Computed values

A surface Ta atom (bonded to 5 N, and to 2 C of the adsorbate; 0.1 Å below the adsorbate-free surface's top heavy atom; one of 2 alike) beside intact adsorbed dicobalt hexacarbonyl tert-butylacetylene on bare cubic TaN(100), distorted (coverage 0.65 per nm²) was studied in r2SCAN ΔSCF on r2SCAN+rVV10 geometries (remark: its lab check passed, but had no case like this; the thin slab distorts; the surface is metastable, as it has a lower form; a lower magnetic state wasn't used; partly dissociated, with a bond stretched by over 18%; the slab is probably too thin, so it may be 0.4 eV off), where its ΔBE(Ta 4f7/2) vs. the substrate peak equals -0.05 eV, its Ta 4f7/2 core-level shift excluding final-state screening, relative to the same line of the substrate equals -0.25 eV and its final-state (screening) contribution to the Ta 4f7/2 binding energy shift from the substrate line equals 0.20 eV.